Crystal; Symmetry; Functional; Result
La₂MgGe₂; #127; DFT-r2SCAN; "states at the Fermi level per eV per atom of its element (La 5d) 0.58; states at the Fermi level per eV per atom of its element (La 4f) 0.040; states at the Fermi level per eV per atom of its element (Ge 4s) 0.002; states at the Fermi level per eV per atom of its element (Ge 4p) 0.10"
NiCrTiS₄; #74; DFT-HSE06; calculated band gap 0.0 eV
TaCo₄Ir; #216; DFT-r2SCAN; net magnetic moment 1.2 μB per atom
AgAlCl₅; #15; r2SCAN+rVV10; net magnetic moment 0.0 μB per atom